- ZrO2:Sr (3.12 cat%) in the monoclinic P21/c phase with compensating V_O on 1.56% of sites, stress-free, one quasi-random Zr31SrO63 cell: r2SCAN+rVV10 calculated density 5.771 g cm⁻³, effective polar phonon frequency 342 cm⁻¹
- gaseous AsH2I⁺, doublet, cation of: iodoarsine: ωB97X-D3(BJ) (remark: the ion may have a lower form) zero-point energy correction 0.435 eV
- (100)-oriented Cu2O carrying 5.6 OH/nm² in bridge sites (simulating copper's native oxide) relative to methyl-capped amorphous SiO2 carrying 2.8 Si-CH3 and 1.4 residual OH per nm² (simulating SiOCH), initial uptake of bis(ethylcyclopentadienyl)ruthenium after the inhibitor butylphosphonic acid (100 Pa; a full layer wherever it stays), precursor at 10 Pa: transition-state theory on optB88-vdW//r2SCAN+rVV10 (no better than guessing on published processes) (remark: r2SCAN+rVV10 missed its lab check on sticking probabilities; first steps on ideal surfaces, not a film's selectivity; one patch of a glass that a learned potential made; the slab may have a lower form; this approach missed its lab check on selectivity; uptake on oxidised Cu is rough) log10(rate on oxidised Cu / rate on SiOCH) at 150 °C -81.2, log10(rate on oxidised Cu / rate on SiOCH) at 250 °C -65.8, log10(rate on oxidised Cu / rate on SiOCH) at 350 °C -55.2
- extra Cd atom in amorphous fluorosilicate glass (SiOF) with 7% F, charge +1, Fermi level at mid-gap, mean over cells' lowest sites: DFT-r2SCAN (remark: not checked against measurements; the glass is a bond-switching model) heat of solution relative to bulk Cd 1.68 eV, solution energy relative to a free Cd atom 0.61 eV
- SiCl4 adsorbate on a clean InP(110) substrate, coverage 0.68 per nm², reacted: split into SiCl3 (on P) and Cl (on In), 1 Si-Cl bond opened: ωB97M-V//r2SCAN+rVV10 (remark: the same calculation in r2SCAN+rVV10 missed its lab check; other products may be lower) reactive adsorption energy from the gas (negative if exothermic) -1.61 eV
- α-cristobalite SiO2(101) with 4.9 single silanols per nm², reaction O-BCl2* + H2O → O-BCl(OH)* + HCl (co-reactant's ligand exchange; following O-H* + BCl3 → O-BCl2* + HCl; the grafted B is bonded to one O of the surface), 1.63 nm² cell: ωB97M-V//r2SCAN+rVV10 (remark: not checked against measurements) adsorption energy of the reactant before it reacts (negative values mean binding) -0.91 eV, E(separated products) − E(separated reactants) -0.51 eV, reaction energy for the lowest-energy site found, between separated reactants and separated products -0.66 eV, pre-desorption reaction energy, from separated reactants to adsorbed products -0.85 eV, desorption energy E_des (gaseous product) 0.34 eV
- Sc-doped polar orthorhombic Hf0.5Zr0.5O2 (Pca2₁) with Sc on 12.5% of cation sites and charge-compensating vacancies on 3.12% of O sites, (111) film at +2% biaxial strain, one quasi-random Hf14Zr14Sc4O62 cell, single domain, axis 1 the long one and 3 along the polarization as counted from fluorite: DFT-PBEsol (remark: not checked against measurements; the polar phase is strongly distorted; functionals disagree widely) e33 -0.55 C/m2
- surface reaction SiCl3N(CH3)2_ads → N(CH3)2_ads + SiCl3_ads on NiSi2(111), Si termination: rev-vdW-DF2 (remark: not checked against measurements) ΔE of reaction with adsorbates at infinite separation -0.75 eV
- formation of adsorbed 1,3-cyclohexadiene and H* from cyclo[CH2CH2CH2CHCHCH]* on W(110), chd: 1,3-cyclohexadiene: RPBE//rev-vdW-DF2 forward barrier Ea,fwd, referenced to the adsorbed reactant 0.40 eV
- glassy InGaZnO4, Zn atom (bonded to 6 O at 1.99 to 2.27 Å), defect-free, quenched sample 2: HSE06 on r2SCAN geometries (remark: such values missed their lab check; a learned potential made the glass; the sign means little, as η is near 1) C_Q (e²qQ/h) of ⁶⁷Zn -3.0 MHz
- wurtzite GaN, N vacancy defect, in its lowest form at each charge: DD-r2SCAN (remark: not checked against measurements) relaxation volume in charge state +1 with the Fermi level at the valence band maximum -1.0 Å3, relaxation volume in charge state +1 with the Fermi level at the conduction band minimum 5.1 Å3, linear strain dependence of the formation energy under in-plane biaxial tension on (001), defect charge +1, Fermi level pinned at the valence band edge -4 meV/%, slope of defect formation energy vs. tensile strain, uniaxial stress along [100], charge +1, Fermi level at the valence band edge -1 meV/%
- Au_i in a-Si:H ([H] = 10 at.%), charge -1, Fermi level at mid-gap, mean over cells' lowest sites: r2SCAN+rVV10 on r2SCAN geometries (remark: not checked against measurements; a learned potential made the glass) heat of solution relative to bulk Au -0.51 eV, solution energy relative to a free Au atom -4.33 eV